Computed values

monoclinic Bi$_{2}$Sb$_{2}$STe$_{5}$ [Cm], $\mathrm{Mg_{Sb}}$ (site 1 of 2), site fraction 1/6 by revPBE+D3(BJ) (remark: doubtful: it includes the strain energy of another functional's geometry) -> substitutional energy -0.98 eV
monoclinic HfNbS$_{4}$ [P2/m], nanosheet, N = 2 layers by PBE+D3(BJ) -> avg. NN distance r$_{NN}$ 2.487 Å, geometric thickness (center to center of the outermost atoms) 8.790 Å, average interlayer spacing 5.754 Å
fluorite CdF2 [Fm-3m], (111) surface, 15.9 Å film by PBE0@PBE -> conduction band minimum below the vacuum level 4.57 eV [lab value: CdF2 (fluorite, Fm-3m): electron affinity = 4 eV (single crystal, photoemission yield)]
spinel ZnIn$_{2}$O$_{4}$ [Fd-3m] by r2SCAN+D4 (remark: doubtful) -> harmonic mean of the directional hole effective masses 1.661 m0
orthorhombic CuIn$_{5}$S$_{4}$Se$_{4}$ [Cmm2], neutral $\mathrm{v_{S}}$ (next to 1 Cu and 2 In), 28 atoms per supercell, pure elements as reference by DFT (PBE) -> defect formation energy 1.66 eV
pyrite-type OsS$_{2}$, (001) surface, d$_{slab}$ = 11.2 Å by r2SCAN meta-GGA -> conduction band minimum below the vacuum level 4.38 eV
TaTiAl6 [P-6m2], neutral Ti-on-Al antisite (site 1 of 2), 24-atom cell by DFT (PBEsol) -> mean density of states in a window of roughly ±0.4 eV centred on E$_{F}$ 0.589 states/eV per atom
monoclinic HfTiS$_{4}$ [Pc] by r2SCAN meta-GGA -> unit cell dimension a 6.000 Å, unit-cell parameter b 6.191 Å, c 6.241 Å, density 5.149 g/cm3, avg. NN distance r$_{NN}$ 2.457 Å, β angle of the conventional unit cell 99.36 deg